Computed values

Al4Te2SeS (space group Cm); PET-OMAD-S (machine-learned potential); heat of formation -0.33 eV atom⁻¹
Ni$_{2}$CuIn (space group F$\bar{4}$3m); PBEsol; heat of formation -0.02 eV atom⁻¹
BaPbO$_{2}$ (space group R$\bar{3}$m); r2SCAN+rVV10; heat of formation -1.62 eV atom⁻¹
CeCo2Ga2 (space group I4/mmm); PBEsol; heat of formation -0.38 eV atom⁻¹
NaAgF$_{2}$ (space group P3m1); vdW-DF2; heat of formation -2.25 eV atom⁻¹
RuNiPt$_{2}$ (space group P4/mmm); PBEsol; heat of formation 0.06 eV atom⁻¹
Ga3Al2SbAs4 (space group R3m); LDA (remark: doubtful: it includes the strain energy of another functional's geometry); heat of formation -0.33 eV atom⁻¹
LiEu2Si3 (space group C2/m); PBE+U; heat of formation -0.47 eV atom⁻¹
MoReS$_{4}$ (space group P$\bar{6}$m2); PBE (remark: doubtful: it includes the strain energy of another functional's geometry); heat of formation -0.55 eV atom⁻¹
NbWMo$_{2}$S$_{8}$ (space group Pmm2); r2SCAN+D3(BJ); heat of formation -1.10 eV atom⁻¹
double perovskite Y$_{2}$CoMnO$_{6}$; PBE+U; heat of formation -2.88 eV atom⁻¹
InGaSb$_{2}$ (space group Cm); PET-MAD-S 1.6 (machine-learned potential); heat of formation 0.01 eV atom⁻¹
Rh2NiCu2 (space group Immm); TPSS (remark: doubtful: it includes the strain energy of another functional's geometry); heat of formation 0.08 eV atom⁻¹
ZrHf$_{3}$O$_{8}$ (space group Pmm2); PBEsol (remark: doubtful); heat of formation -3.44 eV atom⁻¹
HfGeSiO$_{6}$ (space group P2); LDA (remark: doubtful: it includes the strain energy of another functional's geometry); heat of formation -2.73 eV atom⁻¹
AuMnSi (space group F-43m); PBE; heat of formation 0.04 eV atom⁻¹
ZrNbTi2Si4 (space group Pmmm); BLYP (remark: doubtful: it includes the strain energy of another functional's geometry); heat of formation -0.20 eV atom⁻¹
Mn$_{2}$NiGaN (space group P4/mmm); PBEsol; heat of formation -0.37 eV atom⁻¹
GaSbSe$_{3}$, nanosheet; PBEsol; heat of formation -0.32 eV atom⁻¹
Rh2CoSi4 (space group Pnma); PBE; heat of formation -0.62 eV atom⁻¹
MnHgVO$_{4}$ (space group Cmcm); PBE+U; heat of formation -1.76 eV atom⁻¹
YInAlN$_{3}$ (space group I4mm); PBE; heat of formation -0.70 eV atom⁻¹
Ga$_{2}$PBr (space group P$\bar{6}$m2); rev-vdW-DF2; heat of formation -0.27 eV atom⁻¹
SbPO5 (space group Cc); PBE+D3(BJ) (remark: doubtful: it includes the strain energy of another functional's geometry); heat of formation -1.41 eV atom⁻¹